{"formula": "non-crystalline In-Zn oxide of metal composition In:Zn = 2:1", "case": "In atom (bonded to 4 O; to 5 O without the defect; 2.29 Å from the defect) at an O vacancy holding one H (charge +1; as H on metal; the missing O was bonded to 3 In and 1 Zn; nearest metals In at 1.9 Å, In at 2.3 Å, In at 2.3 Å, Zn at 2.7 Å and In at 3.3 Å)", "xc": "DFT-r2SCAN", "remark": "such values missed their lab check, which had only other elements; a learned potential made the glass", "¹¹⁵In nuclear quadrupole coupling constant (C_Q) [MHz]": 186, "electric field gradient asymmetry parameter": 0.77}